{"compound": "tetragonal Br2 Cl4 Rb2 Ru1(100)", "space_group": "No. 139", "system": "film thickness 3.6 Å", "method": "r²SCAN+SOC", "remark": "doubtful: the reference from which the result counts may be unsound", "surface energy [J/m²]": 0.1}
{"compound": "monoclinic O3 Sr1 V1(010)", "space_group": "No. 11", "system": "film thickness 5.9 Å", "method": "GGA-PBEsol", "surface energy [J/m²]": 0.7}
{"compound": "trigonal C1 Mo1 V1(112̄0)", "space_group": "No. 156", "system": "film thickness 5.9 Å", "method": "BEEF-vdW", "remark": "doubtful: it includes the strain energy of another functional's geometry", "surface energy [J/m²]": 3.4}
{"compound": "monoclinic Cu6 Mn1 Pt2(100)", "space_group": "No. 12", "system": "film thickness 10.5 Å", "method": "HSEsol", "remark": "not the ground state; doubtful: it includes the strain energy of another functional's geometry", "surface energy [J/m²]": 1.8}
{"compound": "orthorhombic Ca2 F1 P1(010)", "space_group": "No. 59", "system": "film thickness 10.6 Å", "method": "GGA-PBEsol", "surface energy [J/m²]": 0.8}
{"compound": "trigonal Al6 Co1 Cu3(112̄0)", "space_group": "No. 156", "system": "film thickness 8.1 Å", "method": "HSE", "remark": "doubtful: it includes the strain energy of another functional's geometry", "surface energy [J/m²]": 1.4}
{"compound": "LiMgCl2Br", "space_group": "P21/m", "system": "(010) surface, 5.6 Å film", "method": "WC", "remark": "doubtful: it includes the strain energy of another functional's geometry", "surface energy [J/m²]": 0.4}
{"compound": "rhombohedral Cd1 Mg1 S1 Te1(112̄0)", "space_group": "No. 160", "system": "film thickness 4.3 Å", "method": "r²SCAN+D3(BJ)-ATM", "surface energy [J/m²]": 0.4}